[PBEsol+DMFT] FeCo3 (I4/mmm): highest long-lived on-site d-electron moment in the paramagnetic (PM) phase = 1.840 Bohr magnetons, maximum instantaneous local moment of a d shell = 2.402 Bohr magnetons
[PBEsol+DMFT] Ti2CrIr2CuGa2 (P-4m2): highest long-lived on-site d-electron moment in the paramagnetic (PM) phase = 1.418 Bohr magnetons, maximum instantaneous local moment of a d shell = 2.366 Bohr magnetons, mass enhancement factor = 2.098
[PBEsol+DMFT] Sc2FeIr2CoAl2 (P-4m2): highest long-lived on-site d-electron moment in the paramagnetic (PM) phase = 0.949 Bohr magnetons, maximum instantaneous local moment of a d shell = 1.866 Bohr magnetons, mass enhancement factor = 1.671
[PBEsol+DMFT] TiW2AlC2 (P63/mmc): highest long-lived on-site d-electron moment in the paramagnetic (PM) phase = 0.067 Bohr magnetons, maximum instantaneous local moment of a d shell = 1.514 Bohr magnetons, mass enhancement factor = 1.010
[PBEsol+DMFT] VMnCo4Ga2 (R-3m), R-3m ordering, 50% unlike pairs: highest long-lived on-site d-electron moment in the paramagnetic (PM) phase = 3.344 Bohr magnetons, maximum instantaneous local moment of a d shell = 3.538 Bohr magnetons
[PBEsol+DMFT] TiCr2VC2 (P63/mmc): highest long-lived on-site d-electron moment in the paramagnetic (PM) phase = 0.505 Bohr magnetons, maximum instantaneous local moment of a d shell = 2.012 Bohr magnetons, mass enhancement factor = 1.387
[PBEsol+DMFT] Cr3Fe2Ni2 (Imm2), P = 15 GPa: highest long-lived on-site d-electron moment in the paramagnetic (PM) phase = 0.740 Bohr magnetons, maximum instantaneous local moment of a d shell = 1.988 Bohr magnetons, mass enhancement factor = 1.546
[PBEsol+DMFT] FePd2Ni5 (I4/mmm), P = 3 GPa: highest long-lived on-site d-electron moment in the paramagnetic (PM) phase = 2.604 Bohr magnetons, maximum instantaneous local moment of a d shell = 2.807 Bohr magnetons